GGA-PBEsol gives O<sub>7</sub>Sr<sub>2</sub>V<sub>2</sub> (C2/m, No. 12) a static ε<sub>r</sub> of 8.9. r2SCAN+D4 predicts that MgTe<sub>2</sub>Zn (P-4m2, No. 115) (-2.25% isotropic strain within the (001) plane) has a static ε<sub>r</sub> of 8.6. GGA-PBEsol predicts that C<sub>5</sub>GeSi<sub>4</sub> (R3m, No. 160) has a static ε<sub>r</sub> of 10.5. GGA-PBEsol gives BaBr<sub>2</sub>O<sub>4</sub> (Ccce, No. 68) a static ε<sub>r</sub> of 6.7. r²SCAN predicts that CSn (P4<sub>2</sub>/mnm, No. 136) (uniaxial strain ∥ [001]: +0.5%) (remark: doubtful) has a static ε<sub>r</sub> of 12.5. GGA-PBEsol predicts that InO<sub>3</sub>Sb (R3m, No. 160) (at 4.5 GPa) has a static ε<sub>r</sub> of 10.7. GGA-PBEsol gives LiSe<sub>2</sub>Y (P-3m1, No. 164) a static ε<sub>r</sub> of 19.3. GGA-PBEsol gives KS (Immm, No. 71) (remark: doubtful: it relaxed to a cell whose proportions differ from the given one's by over 8%) a static ε<sub>r</sub> of 5.2.